rev-vdW-DF2 gives an ordered monolayer of the alcohol C18H38O (R-OH → RO* + ½ H2, R = octadecyl) on bare Al(111) surface (4.84 molecules per square nanometre, with 1 in the computational cell) (remark: this kind of calculation missed its lab check) a monolayer thickness (top atom of the uncoated surface to top atom of the molecules, excluding H) of 20.6 Å. r2SCAN ΔSCF on r2SCAN+rVV10 geometries predicts that a surface W atom (bonded to 10 W, and to Cl and W of the adsorbate; 0.1 Å above the adsorbate-free surface's top heavy atom; one of 4 alike) beside reacted WCl6 (split into Cl4W (on W) and 2 × Cl (on W)) on clean W(110) surface (surface coverage 0.88 nm⁻²) (remark: its lab check passed, but had no case like this; other products may be lower) has an EB(W 4f7/2) (EF = 0, calibrated to one experimental line) of 31.38 eV, a binding energy offset of the tungsten 4f7/2 photoemission peak from the substrate's own peak of -0.01 eV, a W 4f7/2 core-level shift excluding final-state screening, relative to the same line of the substrate of 0.13 eV and a final-state component of the W 4f7/2 CLS (referenced to the substrate line) of -0.14 eV.